[r²SCAN+rVV10//rev-vdW-DF2] CH3CHCH2 adsorbed on Si-terminated C54-TiSi2(111) (remark: the same calculation in rev-vdW-DF2 missed its lab check on binding energies): harmonic free energy of adsorption at 10 Pa (200 °C) = 0.51 eV, harmonic free energy of adsorption at 10 Pa (300 °C) = 0.79 eV, harmonic free energy of adsorption at 10 Pa (400 °C) = 1.07 eV
[rev-vdW-DF2] MoO2Br2/MoSi2(10-11) (hexagonal phase, Si termination) (remark: this method missed its lab check on binding energies): harmonic free energy of adsorption at 10 Pa (200 °C) = -1.95 eV, harmonic free energy of adsorption at 10 Pa (300 °C) = -1.66 eV, harmonic free energy of adsorption at 10 Pa (400 °C) = -1.37 eV
[optB88-vdW//rev-vdW-DF2] Hhfac adsorbed on Al-terminated θ-CuAl2(001), Hhfac: hexafluoroacetylacetone (enol) (remark: the same calculation in rev-vdW-DF2 missed its lab check on binding energies): harmonic free energy of adsorption at 10 Pa (200 °C) = -1.79 eV, harmonic free energy of adsorption at 10 Pa (300 °C) = -1.48 eV, harmonic free energy of adsorption at 10 Pa (400 °C) = -1.17 eV
[r²SCAN+rVV10//rev-vdW-DF2] Al(hfac)(CH3)2 adsorbed on Cu(111), hfac: hexafluoroacetylacetonate (remark: the same calculation in rev-vdW-DF2 missed its lab check on binding energies): harmonic free energy of adsorption at 10 Pa (200 °C) = 0.52 eV, harmonic free energy of adsorption at 10 Pa (300 °C) = 0.79 eV, harmonic free energy of adsorption at 10 Pa (400 °C) = 1.06 eV
[r²SCAN+rVV10//rev-vdW-DF2] adsorbed Si(CH3)3(OC(CH3)(CHC(CH3)(O))) on iridium (111) (remark: the same calculation in rev-vdW-DF2 missed its lab check on binding energies): harmonic free energy of adsorption at 10 Pa (200 °C) = -1.11 eV, harmonic free energy of adsorption at 10 Pa (300 °C) = -0.77 eV, harmonic free energy of adsorption at 10 Pa (400 °C) = -0.43 eV
[RPBE//rev-vdW-DF2] adsorbed CH3I on W(110) (remark: the same calculation in rev-vdW-DF2 missed its lab check on binding energies): harmonic free energy of adsorption at 10 Pa (200 °C) = 0.60 eV, harmonic free energy of adsorption at 10 Pa (300 °C) = 0.82 eV, harmonic free energy of adsorption at 10 Pa (400 °C) = 1.04 eV
[r²SCAN+rVV10//rev-vdW-DF2] Al(CH3)ClI adsorbate on γ-phase TiAl(110) with Al termination (remark: the same calculation in rev-vdW-DF2 missed its lab check on binding energies; some starts fell apart, so it may be short-lived; the slab's lower magnetic state isn't used): harmonic free energy of adsorption at 10 Pa (200 °C) = -0.58 eV, harmonic free energy of adsorption at 10 Pa (300 °C) = -0.30 eV, harmonic free energy of adsorption at 10 Pa (400 °C) = -0.03 eV
[rev-vdW-DF2] SiH2Cl2 on Ni-terminated δ-Ni2Si(100), axes b < a < c (remark: this method missed its lab check on binding energies): harmonic free energy of adsorption at 10 Pa (200 °C) = -0.62 eV, harmonic free energy of adsorption at 10 Pa (300 °C) = -0.36 eV, harmonic free energy of adsorption at 10 Pa (400 °C) = -0.11 eV
[RPBE//rev-vdW-DF2] adsorbed CO2 on Mo(110) (remark: the same calculation in rev-vdW-DF2 missed its lab check on binding energies): harmonic free energy of adsorption at 10 Pa (200 °C) = 0.60 eV, harmonic free energy of adsorption at 10 Pa (300 °C) = 0.85 eV, harmonic free energy of adsorption at 10 Pa (400 °C) = 1.10 eV
[optB88-vdW//rev-vdW-DF2] cyclo[C(CCH2)CHCHCHCH] on Ru/Si-terminated CsCl-type RuSi(110) (remark: the same calculation in rev-vdW-DF2 missed its lab check on binding energies): harmonic free energy of adsorption at 10 Pa (200 °C) = -0.78 eV, harmonic free energy of adsorption at 10 Pa (300 °C) = -0.45 eV, harmonic free energy of adsorption at 10 Pa (400 °C) = -0.13 eV
[optB88-vdW//rev-vdW-DF2] Rh(CH2CHCH2)3 adsorbed on RhSi(011) (MnP type, b < a < c setting) with Si termination (remark: the same calculation in rev-vdW-DF2 missed its lab check on binding energies): harmonic free energy of adsorption at 10 Pa (200 °C) = -0.05 eV, harmonic free energy of adsorption at 10 Pa (300 °C) = 0.24 eV, harmonic free energy of adsorption at 10 Pa (400 °C) = 0.52 eV
[optB88-vdW//rev-vdW-DF2] cyclic surface species cyclo[C(CH2CH3)(SiH3)CHCHCHCH] on the mixed cobalt/silicon-terminated CoSi2(110) face (remark: the same calculation in rev-vdW-DF2 missed its lab check on binding energies): harmonic free energy of adsorption at 10 Pa (200 °C) = 0.02 eV, harmonic free energy of adsorption at 10 Pa (300 °C) = 0.32 eV, harmonic free energy of adsorption at 10 Pa (400 °C) = 0.62 eV
[r²SCAN+rVV10//rev-vdW-DF2] Al(acac)(CH3)2 fragment (acac = acetylacetonate) on the Al/Co-terminated CoAl(110) surface, acac: acetylacetonate (remark: the same calculation in rev-vdW-DF2 missed its lab check on binding energies; the slab's lower magnetic state isn't used): harmonic free energy of adsorption at 10 Pa (200 °C) = -0.78 eV, harmonic free energy of adsorption at 10 Pa (300 °C) = -0.41 eV, harmonic free energy of adsorption at 10 Pa (400 °C) = -0.06 eV
[optB88-vdW//rev-vdW-DF2] PF3 adsorbed on Ni/Si-terminated NiSi(111) (remark: the same calculation in rev-vdW-DF2 missed its lab check on binding energies): harmonic free energy of adsorption at 10 Pa (200 °C) = 0.45 eV, harmonic free energy of adsorption at 10 Pa (300 °C) = 0.70 eV, harmonic free energy of adsorption at 10 Pa (400 °C) = 0.95 eV
[rev-vdW-DF2] AlH2(dmap) adsorbed on Al/Ni-terminated NiAl(110), dmap: 1-dimethylamino-2-propoxide (remark: this method missed its lab check on binding energies): harmonic free energy of adsorption at 10 Pa (200 °C) = -0.77 eV, harmonic free energy of adsorption at 10 Pa (300 °C) = -0.49 eV, harmonic free energy of adsorption at 10 Pa (400 °C) = -0.21 eV
[rev-vdW-DF2] adsorbed BCl3 on Ru(0001) (remark: this method missed its lab check on binding energies): harmonic free energy of adsorption at 10 Pa (200 °C) = -0.45 eV, harmonic free energy of adsorption at 10 Pa (300 °C) = -0.21 eV, harmonic free energy of adsorption at 10 Pa (400 °C) = 0.03 eV
[rev-vdW-DF2] SiClI3 adsorbed on Si-terminated tetragonal WSi2(112) (remark: this method missed its lab check on binding energies; an adsorbate has partly split): harmonic free energy of adsorption at 10 Pa (200 °C) = 0.09 eV, harmonic free energy of adsorption at 10 Pa (300 °C) = 0.35 eV, harmonic free energy of adsorption at 10 Pa (400 °C) = 0.60 eV
[r²SCAN+rVV10//rev-vdW-DF2] MoI3 on Si-terminated Mo3Si(110) (remark: the same calculation in rev-vdW-DF2 missed its lab check on binding energies): harmonic free energy of adsorption at 10 Pa (200 °C) = -3.49 eV, harmonic free energy of adsorption at 10 Pa (300 °C) = -3.19 eV, harmonic free energy of adsorption at 10 Pa (400 °C) = -2.89 eV
[optB88-vdW//rev-vdW-DF2] CH3C(CH2)OH adsorbed on Rh(211) (remark: the same calculation in rev-vdW-DF2 missed its lab check on binding energies): harmonic free energy of adsorption at 10 Pa (200 °C) = -0.47 eV, harmonic free energy of adsorption at 10 Pa (300 °C) = -0.20 eV, harmonic free energy of adsorption at 10 Pa (400 °C) = 0.06 eV
[rev-vdW-DF2] CH3CH2CH2CH3 adsorbate on the Al/Rh-terminated RhAl(110) facet (remark: this method missed its lab check on binding energies): harmonic free energy of adsorption at 10 Pa (200 °C) = 0.63 eV, harmonic free energy of adsorption at 10 Pa (300 °C) = 0.86 eV, harmonic free energy of adsorption at 10 Pa (400 °C) = 1.09 eV
[rev-vdW-DF2] C2H2 adsorbed on Al/Sc-terminated Al3Sc(111) (remark: this method missed its lab check on binding energies): harmonic free energy of adsorption at 10 Pa (200 °C) = -1.12 eV, harmonic free energy of adsorption at 10 Pa (300 °C) = -0.86 eV, harmonic free energy of adsorption at 10 Pa (400 °C) = -0.61 eV
[optB88-vdW//rev-vdW-DF2] atomic Cl adsorbate/Ni(111) system (remark: the same calculation in rev-vdW-DF2 missed its lab check on binding energies): harmonic free energy of adsorption at 10 Pa (200 °C) = -2.58 eV, harmonic free energy of adsorption at 10 Pa (300 °C) = -2.37 eV, harmonic free energy of adsorption at 10 Pa (400 °C) = -2.17 eV
[rev-vdW-DF2] adsorbed CH2NH on Pt(111) (remark: this method missed its lab check on binding energies): harmonic free energy of adsorption at 10 Pa (200 °C) = -0.17 eV, harmonic free energy of adsorption at 10 Pa (300 °C) = 0.11 eV, harmonic free energy of adsorption at 10 Pa (400 °C) = 0.38 eV
[optB88-vdW//rev-vdW-DF2] MeCpH adsorbed on Si-terminated PtSi(011) (axes b < a < c), MeCpH: 1-methylcyclopentadiene (remark: the same calculation in rev-vdW-DF2 missed its lab check on binding energies): harmonic free energy of adsorption at 10 Pa (200 °C) = -0.70 eV, harmonic free energy of adsorption at 10 Pa (300 °C) = -0.41 eV, harmonic free energy of adsorption at 10 Pa (400 °C) = -0.11 eV
[optB88-vdW//rev-vdW-DF2] AlHI2 on Al-terminated Al3Ti(110) (remark: the same calculation in rev-vdW-DF2 missed its lab check on binding energies): harmonic free energy of adsorption at 10 Pa (200 °C) = -0.90 eV, harmonic free energy of adsorption at 10 Pa (300 °C) = -0.63 eV, harmonic free energy of adsorption at 10 Pa (400 °C) = -0.36 eV